Calculated properties

With binary-encounter-Bethe (BEB) theory on G0W0 levels//ωB97X-D3(BJ), we obtain for gaseous Ba(OH)2 (name: dihydroxobarium) (remark: not checked against measurements; too low, as an outer core shell is left out) an electron kinetic energy at the ionisation cross-section peak (E_peak) of 70 eV.